{"compound": "gas-phase reaction Fe(CO)4(NMe3) → Fe(CO)4 + NMe3", "method": "ωB97M-V//PBE0-D3(BJ)", "remark": "this method missed its lab check; unsure, as CCSD(T) disagrees; a ground state's spin is unsure", "bond dissociation enthalpy at 298 K [kJ/mol]": 102.9, "Gibbs energy of reaction at 298 K and 1 bar [kJ/mol]": 40, "Gibbs energy of reaction at 500 K and 1 bar [kJ/mol]": -3, "Gibbs energy of reaction at 700 K and 1 bar [kJ/mol]": -46}
{"compound": "gas-phase reaction SnMe3(NC4H8) → SnMe3 + NC4H8", "system": "NC4H8: pyrrolidino", "method": "ωB97M(2)//PBE0-D3(BJ)", "remark": "not checked against measurements", "bond dissociation enthalpy at 298 K [kJ/mol]": 270.7}
{"compound": "the gas-phase reaction TaF4(NiPr2) → TaF4 + NiPr2", "method": "ωB97M-V//PBE0-D3(BJ)", "remark": "not checked against measurements", "bond dissociation enthalpy at 298 K [kJ/mol]": 355.1, "Gibbs energy of reaction at 298 K and 1 bar [kJ/mol]": 297, "Gibbs energy of reaction at 500 K and 1 bar [kJ/mol]": 255, "Gibbs energy of reaction at 700 K and 1 bar [kJ/mol]": 214}
{"compound": "the gas-phase reaction Hf(MeCp)I3 → Hf(MeCp)I2 + I", "method": "CCSD(T)//PBE0-D3(BJ)", "remark": "not checked against measurements", "bond dissociation enthalpy at 298 K [kJ/mol]": 344.3}
{"compound": "gas-phase reaction MnCp(vtms)(CO)2 → MnCp(CO)2 + SiMe3(vinyl)", "system": "vtms: vinyltrimethylsilane", "method": "PBE0-D3(BJ)", "remark": "this method missed its lab check; a ground state's spin is unsure", "bond dissociation enthalpy at 298 K [kJ/mol]": 118.0, "reaction entropy at 298 K and 1 bar [J/(mol K)]": 219}
{"compound": "gas-phase reaction SiMe3(NiPr2) → SiMe3 + NiPr2", "method": "ωB97M(2)//PBE0-D3(BJ)", "remark": "not checked against measurements", "bond dissociation enthalpy at 298 K [kJ/mol]": 389.5}
{"compound": "the gas-phase reaction Li(C5Me5) → Li + C5Me5", "method": "ωB97M(2)//PBE0-D3(BJ)", "remark": "not checked against measurements", "bond dissociation enthalpy at 298 K [kJ/mol]": 307.1}
{"compound": "gas-phase reaction Zr(NMe2)3(OtBu) → Zr(NMe2)2(OtBu) + NMe2", "method": "PBE0-D3(BJ)", "remark": "not checked against measurements", "bond dissociation enthalpy at 298 K [kJ/mol]": 350.7, "reaction entropy at 298 K and 1 bar [J/(mol K)]": 195}